formula, space group, case, method, remark, result
monoclinic Nb1 Re1 S6 W1, Cm, "2D slab, 2 layers", PBE+D3(BJ), -, average nearest-neighbor distance 2.402 Å; distance between the outermost atomic planes 9.275 Å; average interlayer spacing 6.054 Å
cubic Cu1 S2, Pa3̄, "neutral V_S center, 24-atom cell", GGA-PBEsol, -, mean density of states in a window of roughly ±0.4 eV centred on EF 0.525 states/eV per atom
monoclinic Hf1 O8 Ti2 Zr1, Pm, "neutral V_Ti center (site 1 of 2), 24-atom cell", GGA-PBEsol, -, average outward movement of the atoms coordinating the defect site 0.325 Å; largest atomic shift in the host crystal 1.134 Å
cubic Cu1 Ni1 Pt1, F4̄3m, "neutral V_Cu center, 24-atom cell, from the pure elements", rSCAN, doubtful: it includes the strain energy of another functional's geometry, ΔEf -1.57 eV